{"formula": "BaCd₂₆S₂₇", "sg": "Fm-3m, #225", "xc": "r²SCANh", "formation energy [eV per atom]": -0.81}
{"formula": "Hf₂C", "sg": "R-3m, #166", "xc": "r2SCAN", "formation energy [eV per atom]": -0.74}
{"formula": "AgAuTeS₃", "sg": "P2₁/m, #11", "xc": "r2SCAN", "formation energy [eV per atom]": -0.08}
{"formula": "ordered Cd₀.₅Zn₀.₅Se₀.₅S₀.₅", "sg": "I2₁2₁2₁, #24", "xc": "r²SCAN+rVV10", "formation energy [eV per atom]": -0.82}
{"formula": "Ca₂₃PbW₇PoO₄₈", "sg": "P-1, #2", "xc": "r²SCANh", "formation energy [eV per atom]": -2.89}
{"formula": "Mo3RhPt2", "sg": "Pmma", "xc": "PBEsol", "formation energy [eV per atom]": -0.34}
{"formula": "NaGdI₄", "sg": "P2/m, #10", "xc": "HSE06", "formation energy [eV per atom]": -1.51}
{"formula": "CaGe₃", "sg": "R-3m, #166", "xc": "r²SCAN+rVV10", "formation energy [eV per atom]": -0.39}
{"formula": "CaMgTe₂", "sg": "R-3m, #166", "xc": "r²SCAN+rVV10", "formation energy [eV per atom]": -1.44}
{"formula": "BiIrMo₃O₁₂", "sg": "P2₁/c, #14", "xc": "r2SCAN", "formation energy [eV per atom]": -1.77}
{"formula": "MnAlBO4", "sg": "Pnma", "xc": "r²SCAN+U", "formation energy [eV per atom]": -2.78}
{"formula": "Mg₃HfO₂(BO₃)₂", "sg": "P2₁/c, #14", "xc": "r²SCAN+rVV10", "formation energy [eV per atom]": -3.13}
{"formula": "Hf₃N₄", "sg": "R-3m, #166", "xc": "r²SCAN+rVV10", "formation energy [eV per atom]": -1.87}
{"formula": "Zr5Ge4", "sg": "P63/mcm", "xc": "r2SCAN", "formation energy [eV per atom]": -0.89}
{"formula": "La2ThO3Te2", "sg": "P4/nmm", "xc": "r2SCAN", "formation energy [eV per atom]": -3.15}
{"formula": "Sr₄Ti₃Nb₂O₁₅", "sg": "R-3m, #166", "xc": "r2SCAN", "formation energy [eV per atom]": -3.30}